Formula & Space group & System & Method & Remark & Result \\
\hline
BCl3 adsorbed at the a-SiO2 surface with an F density of 4.1 per nm² & - & not dissociated, surface concentration 0.69E14 cm-2 & RPBE-D3//r²SCAN+rVV10 & not checked against measurements; one small patch, and a learned potential made the glass; the surface is metastable, as it has a lower form; at best metastable, as a reacted form is lower in r2SCAN+rVV10 & adsorption energy, negative when adsorption is favourable -0.39 eV \\
the reaction N(CH3)2* → CH3NCH2* + H* on Si-terminated TaSi2(10-12) & - & - & rev-vdW-DF2 & this method missed its lab check & barrier height from the adsorbed reactant to the transition state 1.52 eV \\
amorphous Ga-Zn oxide (Ga:Zn = 1:2) & - & Zn atom (bonded to 4 O; 2.21 Å from the defect) at an O vacancy (charge +2; the missing O was bonded to 4 Zn; nearest metals Zn at 2.2 Å, Zn at 2.6 Å, Zn at 3.0 Å, Ga at 3.1 Å and Zn at 3.2 Å) & LAK on r²SCAN geometries & such values missed their lab check; a learned potential made the glass & ⁶⁷Zn C_Q -20.8 MHz \\
aqueous conversion of [Fe(C3H4N2)(OH)(H2O)4]⁺ (octahedral, quintet, ligand bound by 1 ring N, protonated at ring N) to [Fe(C3H4N2)(OH)(H2O)3]⁺ (trigonal bipyramidal, quintet, ligand bound by 1 ring N, protonated at ring N) & - & balanced by liquid water; ligand, in any protonation state: pyrazole & PBE0-D3(BJ)/SMD//B3LYP-D4 with no outer waters & not checked against measurements & standard Gibbs energy change (ΔG°, 25 °C) 1.1 kJ/mol \\
InGaZnO4 & P2/m & nitrogen-fluorine pair (N_O–F_O), Ga and Zn ordered in rows, charge +1, spin 1/2, on the O site with 2 Ga and 2 Zn at a mean 2.03 Å and the O site with 3 In and 1 Zn at a mean 2.12 Å, about Cs symmetry, nucleus: In with 5 O at 2.10 to 2.20 Å and 1 F at 2.30 Å, 3.3 Å from the atom with the most spin & HSE06 & the isotropic part lacks core polarization & A(¹¹⁵In) principal value (smallest in magnitude) -26.1 MHz; principal ¹¹⁵In hyperfine coupling constant of intermediate magnitude -26.9 MHz; A(¹¹⁵In) principal value (largest in magnitude) -27.6 MHz \\
a shorted capacitor of tetragonal (P4mm) PbTiO3 (001) between TiN(001) electrodes & - & 16 cation planes thick, ending in TiO2 below and PbO above, rock-salt TiN strained to fit the film, abrupt single-domain model, polarized toward the top interface, at the interface that the polarization points away from & r²SCAN+rVV10 & not checked against measurements; the electrode is strained by up to 8.1% & interface distance d from the film's terminal cations to the electrode's first atomic layer 2.43 Å; buckling of the first electrode layer 0.32 Å; Q_Bader/A of the electrode's nearer half 3.65 e/nm²; average Bader charge of the film's outermost O atoms -1.23 e; signed distance from the film's outermost cation plane to its outermost oxygen atom (outward positive) 0.39 Å \\
amorphous oxide of Ga and Zn in the atomic ratio 2:1 & - & Zn atom (bonded to 4 O; 2.76 Å from the defect) at interstitial H (charge -1; as H on metal; nearest metals Zn at 1.6 Å, Zn at 1.7 Å, Zn at 2.4 Å, Zn at 2.8 Å and Ga at 3.5 Å) & HSE06 on r²SCAN geometries & such values missed their lab check; a learned potential made the glass; usually not the lowest form at this charge; includes a lasting rearrangement of the glass & ⁶⁷Zn C_Q -32.0 MHz \\
cleavage of the Si–H bond in the SiH2(GeH3)–H cluster model of SiGe by HF2⁻ in aqueous solution & - & associative pathway, 3 additional explicit waters, etchant concentration 1 mol/L & LC-ωPBE-D3(BJ)/SMD//B3LYP-D4 & this method missed its lab check & G(reactant complex) − G(separated reactants) at 25 °C 29.9 kJ/mol; Gibbs free energy of the first transition state (Si-F bond formation) relative to the separated reactants at 25 °C 69.0 kJ/mol; Gibbs free energy of the intermediate (adduct) relative to the separated reactants at 25 °C 64.2 kJ/mol; G(TS2) − G(separated reactants) for the Si–H bond-breaking and H-transfer step at 25 °C 78.4 kJ/mol; ΔG(separated reactants → product complex) at 25 °C -41.5 kJ/mol \\